First-principles data

DFT-r2SCAN gives an In atom (bonded to 5 O; 3.87 Å from the defect) at an O vacancy holding two H (charge 0; as two H on metals; the missing O was bonded to 2 In, 1 Ga and 1 Zn; nearest metals Ga at 1.8 Å, In at 2.2 Å, In at 2.3 Å, Zn at 2.3 Å and In at 3.6 Å) in non-crystalline InGaZnO4 formed by cooling at 270 kelvin per picosecond (remark: not checked against measurements; a learned potential made the glass; with the core hole its sign may differ) an initial-state contribution to the In 1s binding energy shift from the average over In atoms in the defect-free film of -0.08 eV and a change in the atom's initial-state In 1s binding energy on introducing the defect of -0.01 eV.

DFT-PBEsol gives the band of the rock of GeH3 bonded to Ge (2 modes per cell) at the reacting site after the step GeH4(g) + Cl* → GeH3* + HCl(g) (at a surface Ge atom next to Si) on Si(001)-(2×1):Cl surface (2.4 nm² cell) (remark: the product may have lower forms) an intensity-weighted average harmonic wavenumber of 456 cm-1.

ωB97M-V//ωB97X-D3(BJ) gives GeF2(NH2)⁻(g) → GeF(NH2)⁻(g) + F(g) (remark: not checked against measurements) a dissociation energy at 0 K of 5.81 eV.

transition-state theory on HSE06-D3(BJ)//r²SCAN+rVV10 gives (2,4-dimethylpentadienyl)(ethylcyclopentadienyl)ruthenium adsorbed on amorphous Al2O3 with 7.2 OH/nm² (1.11 nm² cell) (remark: not checked against measurements; one patch of a glass that a learned potential made; the slab has a lower form) an Arrhenius activation energy of molecular desorption at 250 °C of 1.25 eV, a common logarithm of k_des in s⁻¹ for the molecularly adsorbed species leaving intact at 150 °C of 3.4, a common logarithm of k_des in s⁻¹ for the molecularly adsorbed species leaving intact at 250 °C of 6.2, a common logarithm of k_des in s⁻¹ for the molecularly adsorbed species leaving intact at 350 °C of 8.1 and a common logarithm of k_des in s⁻¹ for the molecularly adsorbed species leaving intact at 450 °C of 9.5.

RPBE//rev-vdW-DF2 predicts that MoO(CH3)Cl3_ads on molybdenum (321) (remark: the same calculation in rev-vdW-DF2 missed its lab check; some starts fell apart, so it may be short-lived) has a reaction energy of formation from solid molybdenum and the gases CH4, HCl, H2O and H2 of -3.85 eV.

PBE0-D3(BJ)/SMD//B3LYP-D4 with no outer waters predicts that the aqueous conversion of [Ni(SO3)(H2O)5] (octahedral, triplet, ligand bound by 1 O) to [Ni(SO3)(H2O)4] (octahedral, triplet, ligand bound by 2 O) (balanced by liquid water; ligand, in any protonation state: sulfite) (remark: not checked against measurements) has a standard Gibbs energy difference (products − reactants) at 25 °C of 8.4 kJ/mol.

LAK on r²SCAN geometries predicts that a Ga atom (bonded to 4 O at 1.83 to 1.85 Å) in amorphous Ga2O3 (defect-free, quenched sample 4) (remark: such values missed their lab check; a learned potential made the glass) has a ⁷¹Ga quadrupole coupling constant (C_Q) of 8.7 MHz.

optB88-vdW//rev-vdW-DF2 gives SiCl2 on the Ru/Si-terminated CsCl-type RuSi(110) surface (remark: the same calculation in rev-vdW-DF2 missed its lab check) a ΔE_ads (negative for stable adsorption) of -2.48 eV and a ΔEf (vs. HCl(g), SiH4(g), H2(g)) of -2.73 eV.